{"compound": "titanium(IV) oxide (100) surface", "space_group": "Pbcn", "method": "DFT (r2SCAN)", "surface energy [J/m2]": 1.0, "experiment": "TiO2 (rutile, P42/mnm): mean surface energy = 2.2 J/m² (calorimetry)"}
{"compound": "half-Heusler TaIrGe", "method": "r²SCAN+rVV10", "volume [Å³/atom]": 18}
{"compound": "MgSi10C10", "space_group": "R3m", "system": "(11-20) surface", "method": "DFT (r2SCAN)", "surface energy [J/m2]": 2.9}
{"compound": "magnesium tin nitride", "space_group": "Pbam", "method": "hybrid DFT (HSE06)", "formation energy [eV/atom]": -0.3}
{"compound": "BaPd (21-30) surface", "space_group": "P6_3/mmc", "method": "DFT (r2SCAN)", "work function [eV]": 2.2}
{"compound": "In2P3N7", "space_group": "P-42_1m", "method": "DFT (r2SCAN)", "density [g/cm³]": 5.36, "energy above competing phases [meV/atom]": 25, "cohesive energy [eV/atom]": 4.46}
{"compound": "Sc3Pt8Ga19", "space_group": "P6_3/mmc", "method": "DFT (r2SCAN)", "lowest optical vibration [cm⁻¹]": 39, "highest vibration at Γ, without the longitudinal shift [cm⁻¹]": 258, "frequency of Sc in step with its own copies [cm⁻¹]": 159}
{"compound": "Sc6FeInTe", "space_group": "P-6", "method": "DFT (PBEsol)", "bulk modulus [GPa]": 76}
{"compound": "thortveitite-type indium pyrosilicate", "method": "DFT (r2SCAN)", "density [g/cm³]": 5.01, "energy above competing phases [meV/atom]": -22, "cohesive energy [eV/atom]": 5.60, "experiment": "density = 5112 kg/m³, or 5.112 g/cm³"}
{"compound": "r-BS", "space_group": "R-3m", "system": "carriers: electrons", "method": "a model fitted to full electron-phonon transport (PBEsol, on bands fitted to HSE06's)", "remark": "not converged", "best power factor with electrons, as a mean over directions, by a model fitted to full matrix elements [μW/(cm K²)]": 86}
{"compound": "CaHf5TiTaCo7Sb7As", "space_group": "R3m", "method": "DFT (PBEsol)", "theoretical band gap [eV]": 0.2}
{"compound": "LiAgGa2Se4", "space_group": "I-4", "method": "HSE06+D3", "formation energy [eV/atom]": -0.8}
{"compound": "Hg2CoMoO6", "space_group": "P1", "method": "r²SCAN+U", "volume [Å³/atom]": 17}
{"compound": "TaFe2Ru9Ga2Al4 (100) surface", "space_group": "C2/m", "method": "DFT (r2SCAN)", "work function [eV]": 4.6}
{"compound": "TaVO5", "space_group": "Pnma", "method": "r²SCAN+U+rVV10", "density [g/cm³]": 5.40, "energy above competing phases [meV/atom]": 12}
{"compound": "CaCu3O4", "space_group": "Pm-3n", "method": "r²SCAN+U", "remark": "without scattering by spins", "lattice thermal conductivity along a at 300 K by the Boltzmann equation in r2SCAN+U [W/(m K)]": 17.40, "lattice thermal conductivity along b at 300 K by the Boltzmann equation in r2SCAN+U [W/(m K)]": 17.40, "lattice thermal conductivity along c at 300 K by the Boltzmann equation in r2SCAN+U [W/(m K)]": 17.40, "lattice thermal conductivity in its best direction at 300 K by the Boltzmann equation in r2SCAN+U [W/(m K)]": 17.40, "mean lattice thermal conductivity with one isotope of each element at 300 K by the Boltzmann equation in r2SCAN+U [W/(m K)]": 17.88}
{"compound": "In3Al2BiSb4", "space_group": "R3m", "method": "r²SCAN+rVV10", "density [g/cm³]": 5.52, "energy above competing phases [meV/atom]": 34, "cohesive energy [eV/atom]": 3.07}
{"compound": "Ta2CSe2", "space_group": "P-3m1", "method": "r²SCAN+D4", "density [g/cm³]": 10.11, "states at Fermi level [per eV per atom]": 0.166}
{"compound": "ordered Ir2Te0.5Se2.5", "space_group": "P2_12_12", "method": "r²SCAN+rVV10", "shear modulus [GPa]": 82, "Young's modulus [GPa]": 210}
{"compound": "lutetium orthoaluminate", "space_group": "P6_3/mmc", "method": "hybrid DFT (HSE06)", "electronic permittivity": 3.43, "lowest optical vibration at Γ [cm⁻¹]": 84, "highest vibration at Γ, with the longitudinal shift [cm⁻¹]": 858}
{"compound": "YZr2N3", "space_group": "P-3m1", "method": "DFT (PBEsol)", "formation energy [eV/atom]": -1.9}
{"compound": "Ba2UO5", "space_group": "C2/c", "system": "temperature: 600", "method": "Boltzmann equation in PET-OMat, on a structure that the potential relaxed and DFT didn't", "mean lattice thermal conductivity at 600 K by the Boltzmann equation in a learned potential [W/(m K)]": 1.60, "lattice thermal conductivity in its best direction at 600 K by the Boltzmann equation in a learned potential [W/(m K)]": 1.72, "lattice thermal conductivity in its worst direction at 600 K by the Boltzmann equation in a learned potential [W/(m K)]": 1.50, "ratio of the best direction's lattice thermal conductivity to the worst's at 600 K by the Boltzmann equation in a learned potential": 1.14, "mean lattice thermal conductivity with one isotope of each element at 600 K by the Boltzmann equation in a learned potential [W/(m K)]": 1.60, "mean width of the phonons, as a share of their frequency, at 600 K by the Boltzmann equation in a learned potential [%]": 8.00}
{"compound": "Hf5CN4", "space_group": "I4/m", "method": "DFT (r2SCAN)", "bulk modulus [GPa]": 274}
{"compound": "chromium orthoborate (10-14) surface", "space_group": "R-3c", "method": "r²SCAN+U", "surface energy [J/m2]": 1.2}
{"compound": "Ag2B4O7", "space_group": "Fdd2", "method": "hybrid DFT (HSE06)", "theoretical least direct gap [eV]": 4.01, "density [g/cm³]": 4.38, "energy above competing phases [meV/atom]": 22}
{"compound": "half-Heusler titanium nickel stannide", "method": "hybrid DFT (HSE06)", "theoretical band gap [eV]": 0.6}
{"compound": "Ga3AsSe3", "space_group": "R3m", "method": "a fit to the RPA's screening (on r²SCAN's bands)", "inverse range of the screening [Å⁻¹]": 1.21}
{"compound": "In2Ga2AsP3", "space_group": "C2", "method": "DFT (r2SCAN)", "bulk modulus [GPa]": 74}
{"compound": "MgSn4Se5", "space_group": "I4/m", "method": "r²SCAN+rVV10", "density [g/cm³]": 5.71, "energy above competing phases [meV/atom]": 61, "cohesive energy [eV/atom]": 3.51}
{"compound": "LiCu2Sn", "space_group": "Pmmn", "system": "(211) surface", "method": "DFT (r2SCAN)", "work function [eV]": 4.1}
{"compound": "Ga2S3", "space_group": "Cmc21", "method": "DFT (r2SCAN)", "magnetic moment [μB/atom]": 0.0}
{"compound": "VMoH4", "space_group": "P4/mmm", "method": "DFT (r2SCAN)", "formation energy [eV/atom]": -0.1}